{"compound": "bare WC(0001) with W termination", "system": "reaction Ru(tmm)(CO)3 → Ru(tmm)(CO)2* + CO* (Ru(tmm)(CO)3 = tricarbonyl(trimethylenemethane)ruthenium), 0.88 nm² supercell", "method": "r²SCAN+rVV10", "dTS(Ru–C) of the bond cleaved in the reaction [Å]": 2.65, "lower bound on the imaginary frequency along the reaction coordinate at the transition state [1/cm]": 53}
{"compound": "(110)-oriented W with a (2×1) superstructure of O in threefold hollows (one O per two surface W atoms)", "system": "reaction Ru(tmm)(CO)3 → Ru(tmm)(CO)2* + CO* (Ru(tmm)(CO)3 = tricarbonyl(trimethylenemethane)ruthenium), 1.13 nm² supercell", "method": "r²SCAN+rVV10", "remark": "the saddle may be that of another motion", "dTS(Ru–C) of the bond cleaved in the reaction [Å]": 1.95, "lower bound on the imaginary frequency along the reaction coordinate at the transition state [1/cm]": 26}
{"compound": "(111)-oriented TiN terminated by a full monolayer of NH instead of the next plane of nitrogen", "system": "reaction Ru(dmbd)(CO)3 → Ru(dmbd)(CO)2* + CO (Ru(dmbd)(CO)3 = tricarbonyl(2,3-dimethylbutadiene)ruthenium), 0.93 nm² supercell", "method": "r²SCAN+rVV10", "remark": "the saddle may be that of another motion", "dTS(Ru–C) of the bond cleaved in the reaction [Å]": 3.42, "lower bound on the imaginary frequency along the reaction coordinate at the transition state [1/cm]": 36, "zero-point correction to the TS energy referenced to the separated reactants [eV]": -0.07}
{"compound": "clean Rh(111)", "system": "reaction Ru(EtCp)2 → Ru(EtCp)* + EtCp* (Ru(EtCp)2 = bis(ethylcyclopentadienyl)ruthenium), 0.99 nm² supercell", "method": "r²SCAN+rVV10", "remark": "crowded by its periodic images; r2SCAN+rVV10's magnetism here may be an artefact", "smallest of the 5 scissile ruthenium–carbon bond distances at the transition state [Å]": 2.38, "longest of the 5 scissile Ru–C bond lengths in the TS geometry [Å]": 4.64, "lower bound on the imaginary frequency along the reaction coordinate at the transition state [1/cm]": 118, "zero-point correction to the TS energy referenced to the separated reactants [eV]": -0.15}